Simulation summary

When an atomically thin sheet of Fe₂SbPSe₆ (strained +6% along both in-plane axes) is calculated with revPBE (remark: doubtful), the E_vac − EF is 4.37 eV.
We ran DFT-r2SCAN on a sheet of NbO2 and found that its E_vac − EF is 7.19 eV.
We ran DFT-HSE06 on an atomically thin sheet of WS₂ (remark: doubtful: this k-mesh is coarse for a metal) and found that its E_vac − EF is 4.76 eV.
When an atomically thin sheet of HfSeTe (fixed MoSeTe cell) is calculated with DFT-PBE, the E_vac − EF is 4.35 eV.
When an atomically thin sheet of CuNiO₄ is calculated with DFT-r2SCAN, the E_vac − EF is 8.02 eV.
When an atomically thin sheet of CuBr₂ is calculated with DFT-PBE, the E_vac − EF is 5.98 eV.
We ran DFT-PBE on an atomically thin sheet of ReMoO₆ (remark: doubtful) and found that its E_vac − EF is 6.02 eV.
We ran PW91 on an atomically thin sheet of LaI₂ (strained +1.6% along both in-plane axes) and found that its E_vac − EF is 3.99 eV.
When a sheet of TaSe2 is calculated with DFT (LDA), the E_vac − EF is 5.65 eV.
We ran DFT-PBE on an atomically thin sheet of WTeO₆ (remark: doubtful) and found that its E_vac − EF is 8.77 eV.
We ran DFT-r2SCAN on an atomically thin sheet of NbWSe₄ and found that its E_vac − EF is 5.48 eV.
We ran rev-vdW-DF2 on an atomically thin sheet of SnZrS₂Te₂ (strained -0.75% along both in-plane axes) (remark: doubtful) and found that its E_vac − EF is 4.45 eV.
When an atomically thin sheet of VS₂ (fixed MoS₂ cell) is calculated with DFT-PBE, the E_vac − EF is 5.90 eV.
We ran WC on an atomically thin sheet of CuBi₂S₄ and found that its E_vac − EF is 5.71 eV.
We ran HSE03 on an atomically thin sheet of WMoTe₄ (remark: doubtful: this k-mesh is coarse for a metal) and found that its E_vac − EF is 4.66 eV.
When a sheet of FeTaSe4 (+3.6% uniaxial strain along a shortest lattice vector) is calculated with DFT-r2SCAN, the E_vac − EF is 5.11 eV.
When a sheet of VNbO4 is calculated with DFT-PBEsol, the E_vac − EF is 7.34 eV.
We ran DFT-HSE06 on an atomically thin sheet of Zr₂VSe₆ (remark: doubtful: this k-mesh is coarse for a metal) and found that its E_vac − EF is 5.77 eV.
When an atomically thin sheet of CoPd₅I₂ is calculated with DFT-PBE, the E_vac − EF is 4.29 eV.
We ran WC on an atomically thin sheet of MnPS₃ (remark: not the ground state) and found that its E_vac − EF is 5.10 eV.
When an atomically thin sheet of TiSTe (strained +2% along both in-plane axes) is calculated with RPBE (remark: doubtful), the E_vac − EF is 4.90 eV.
When an atomically thin sheet of SnGeSe₄ (fixed SnGeS₄ cell) is calculated with DFT-PBE, the E_vac − EF is 5.11 eV.
We ran DFT-r2SCAN on an atomically thin sheet of NbSSe (strained +1.5% along both in-plane axes) (remark: doubtful) and found that its E_vac − EF is 5.83 eV.
When an atomically thin sheet of WVSe₃Te (fixed WMoSe₃Te cell) is calculated with DFT-PBE (remark: doubtful), the E_vac − EF is 5.35 eV.